Calculated properties

Compound & System & Theory & Remark & log10 of the permeation coefficient in mol/(m·s·Pa) (low-pressure limit, 25 °C, median of 5 cells) & log10 of the permeation coefficient in mol/(m·s·Pa) (low-pressure limit, 200 °C, median of 5 cells) & log10 of the permeation coefficient in mol/(m·s·Pa) (low-pressure limit, 400 °C, median of 5 cells) \\
\hline
Si32C16O48H32 supercell representing OSG (SiCOH) with one CH2 bridge per three oxygen bridges & one H2 molecule & transition-state theory on r2SCAN on r2SCAN+rVV10 geometries & not checked against measurements; the glass is a bond-switching model; uncertain by an order of magnitude or more; a real film may be far more permeable; in some cells the top is approximate, as no saddle converged & -19.1 & -16.6 & -15.3 \\